Calculated properties

compound & space group & functional & magnetic moment per atom [μB per atom] \\
\hline
Ag1 Br1 & P63/mmc & r²SCAN+rVV10 & 0.00 \\
Ge3 Mg1 Mn4 & Pnma & r²SCAN & 0.00 \\
Nb1 O3 Rb1 & P-31c & r²SCAN & 0.00 \\
Sr2ThSe4 & Pbam & r²SCAN & 0.00 \\